* (001)-oriented CuNbTe2 surface (P2_1/m, monoclinic), slab thickness = 20.6 Å: r2SCAN mean NN distance 2.599 Å, film thickness t from the outermost nuclear positions 18.95 Å, minimum atomic pair distance r_min 2.498 Å
* (110)-oriented Al5Ni2Co2Rh surface (P4/mmm, tetragonal), slab thickness = 8.1 Å: r2SCAN mean NN distance 2.435 Å, film thickness t from the outermost nuclear positions 6.226 Å, minimum atomic pair distance r_min 2.371 Å
* Hf2V3Fe (P63/mmc), (10-10) surface, 8.9 Å film: r2SCAN mean NN distance 2.575 Å, film thickness t from the outermost nuclear positions 7.324 Å, minimum atomic pair distance r_min 2.393 Å
* (100)-oriented Ga4Ba surface (I4/mmm, tetragonal), slab thickness = 6.8 Å: r2SCAN mean NN distance 2.814 Å, film thickness t from the outermost nuclear positions 4.897 Å, minimum atomic pair distance r_min 2.629 Å
* (11-20)-oriented MoCrCN surface (P-3m1, trigonal), slab thickness = 5.5 Å: r2SCAN (remark: doubtful) mean NN distance 1.987 Å, film thickness t from the outermost nuclear positions 4.076 Å, minimum atomic pair distance r_min 1.932 Å
* (001)-oriented Al12Ru surface (Im-3, cubic), slab thickness = 7.5 Å: r2SCAN mean NN distance 2.637 Å, film thickness t from the outermost nuclear positions 6.241 Å, minimum atomic pair distance r_min 2.562 Å
* (110)-oriented InAuPdY surface (F-43m, cubic), slab thickness = 9.6 Å: r2SCAN mean NN distance 2.865 Å, film thickness t from the outermost nuclear positions 7.428 Å, minimum atomic pair distance r_min 2.781 Å
* (10-10)-oriented HgPdLa surface (P-62m, hexagonal), slab thickness = 20.0 Å: r2SCAN mean NN distance 2.926 Å, film thickness t from the outermost nuclear positions 18.42 Å, minimum atomic pair distance r_min 2.822 Å
* (010)-oriented Zr3C2O surface (C2/m, monoclinic), slab thickness = 9.8 Å: r2SCAN mean NN distance 2.237 Å, film thickness t from the outermost nuclear positions 8.214 Å, minimum atomic pair distance r_min 2.193 Å
* Al2BAs3 (I-4m2), (100) surface, 9.4 Å film: PBEsol mean NN distance 2.270 Å, film thickness t from the outermost nuclear positions 8.326 Å, minimum atomic pair distance r_min 2.039 Å
* TiPdGe (P63mc), (10-10) surface, 10.9 Å film: r2SCAN mean NN distance 2.539 Å, film thickness t from the outermost nuclear positions 9.630 Å, minimum atomic pair distance r_min 2.453 Å
* BaGeO3 (P212121), (100) surface, 6.8 Å film: r2SCAN mean NN distance 1.907 Å, film thickness t from the outermost nuclear positions 4.585 Å, minimum atomic pair distance r_min 1.695 Å
* (010)-oriented Zn6TiZr5 surface (Cmmm, orthorhombic), slab thickness = 6.9 Å: r2SCAN mean NN distance 2.792 Å, film thickness t from the outermost nuclear positions 4.776 Å, minimum atomic pair distance r_min 2.760 Å
* (001)-oriented Cu4YP2 surface (P4_2/mnm, tetragonal), slab thickness = 3.7 Å: r2SCAN mean NN distance 2.354 Å, film thickness t from the outermost nuclear positions 1.986 Å, minimum atomic pair distance r_min 2.273 Å
* (010)-oriented Sn6Au2NiPd surface (P2_1/c, monoclinic), slab thickness = 9.6 Å: r2SCAN mean NN distance 2.619 Å, film thickness t from the outermost nuclear positions 8.361 Å, minimum atomic pair distance r_min 2.463 Å
* K2BF6 (Cm), (010) surface, 10.4 Å film: r2SCAN mean NN distance 1.804 Å, film thickness t from the outermost nuclear positions 10.88 Å, minimum atomic pair distance r_min 1.390 Å
* (11-20)-oriented NiPt2Ti3Si3 surface (P3m1, trigonal), slab thickness = 8.1 Å: r2SCAN mean NN distance 2.392 Å, film thickness t from the outermost nuclear positions 6.306 Å, minimum atomic pair distance r_min 2.272 Å
* (110)-oriented W4Nb5 surface (I4/mmm, tetragonal), slab thickness = 13.7 Å: r2SCAN mean NN distance 2.745 Å, film thickness t from the outermost nuclear positions 11.40 Å, minimum atomic pair distance r_min 2.712 Å
* MoV2Se6 (C2/m, monoclinic), two-dimensional crystal, 2 monolayers: r²SCAN+D3(BJ) mean NN distance 2.429 Å, height difference Δz between the highest and lowest atoms 9.771 Å, average layer-to-layer distance 6.343 Å
* (11-20)-oriented Ga4PdIr2Ba surface (R-3m, rhombohedral), slab thickness = 4.3 Å: r2SCAN mean NN distance 2.582 Å, film thickness t from the outermost nuclear positions 2.994 Å, minimum atomic pair distance r_min 2.391 Å
* Ga2Te5 (C2/m), sheet, 2 layers: HSE06+D3 mean NN distance 2.657 Å, height difference Δz between the highest and lowest atoms 10.84 Å, average layer-to-layer distance 6.819 Å
* In4S2Se3Te (Pm, monoclinic), two-dimensional crystal, 1 layer thick: HSE06+D3 mean NN distance 2.567 Å, height difference Δz between the highest and lowest atoms 6.856 Å, cell length a 3.929 Å, unit-cell edge length b 6.956 Å
* (110)-oriented AgAuCaSr surface (F-43m, cubic), slab thickness = 10.5 Å: PBEsol mean NN distance 3.000 Å, film thickness t from the outermost nuclear positions 8.710 Å, minimum atomic pair distance r_min 2.957 Å
* (10-11)-oriented Zn7Ta6 surface (R-3m, rhombohedral), slab thickness = 8.5 Å: r2SCAN mean NN distance 2.594 Å, film thickness t from the outermost nuclear positions 8.020 Å, minimum atomic pair distance r_min 2.447 Å
* (101)-oriented AlIr4 surface (I4/m, tetragonal), slab thickness = 9.7 Å: r2SCAN mean NN distance 2.566 Å, film thickness t from the outermost nuclear positions 8.728 Å, minimum atomic pair distance r_min 2.449 Å
* (101)-oriented PtFeHf4 surface (P4/mcc, tetragonal), slab thickness = 6.3 Å: r2SCAN mean NN distance 2.562 Å, film thickness t from the outermost nuclear positions 4.657 Å, minimum atomic pair distance r_min 2.448 Å
* (100)-oriented Au8Cr surface (I4/mmm, tetragonal), slab thickness = 8.6 Å: r2SCAN mean NN distance 2.796 Å, film thickness t from the outermost nuclear positions 7.216 Å, minimum atomic pair distance r_min 2.748 Å
* (11-20)-oriented Pd4HfSc3 surface (R-3m, rhombohedral), slab thickness = 11.6 Å: r2SCAN mean NN distance 2.735 Å, film thickness t from the outermost nuclear positions 9.492 Å, minimum atomic pair distance r_min 2.675 Å
* (100)-oriented CuCa2O2Cl2 surface (I4/mmm, tetragonal), slab thickness = 3.8 Å: r2SCAN mean NN distance 2.258 Å, film thickness t from the outermost nuclear positions 3.731 Å, minimum atomic pair distance r_min 1.912 Å
* (100)-oriented SnAg3 surface (Imm2, orthorhombic), slab thickness = 6.3 Å: r2SCAN mean NN distance 2.788 Å, film thickness t from the outermost nuclear positions 4.439 Å, minimum atomic pair distance r_min 2.748 Å
* (11-20)-oriented AuYO2 surface (R-3m, rhombohedral), slab thickness = 12.4 Å: r2SCAN mean NN distance 2.063 Å, film thickness t from the outermost nuclear positions 10.45 Å, minimum atomic pair distance r_min 2.000 Å
* Nb8Ru, (101) film, about 9 Å thick ({310} on the underlying cubic axes), with Zr for the outermost Nb: PBEsol mean NN distance 2.713 Å, height difference Δz between the highest and lowest atoms 8.255 Å, nearest-neighbor distance between a substituted site and the rest of the film 2.659 Å